Simulation summary

| formula | system | functional | remark | initial-state Ga 1s binding-energy shift (relative to its element's mean in the defect-free film) [eV] | initial-state Ga 1s binding-energy shift (relative to the same atom without the defect) [eV] |
|---|---|---|---|---|---|
| amorphous InGaZnO4 | Ga atom (bonded to 4 O; 2.17 Å from the defect) at an O vacancy (charge +2; the missing O was bonded to 2 Ga and 1 Zn; nearest metals Zn at 1.8 Å, Ga at 2.2 Å, Ga at 2.3 Å, Zn at 2.9 Å and Zn at 3.4 Å) | r2SCAN | not checked against measurements; a learned potential made the glass; without the cell's charged background, about 0.2 eV higher per unit of positive charge; with the core hole its sign may differ | -0.04 | -0.18 |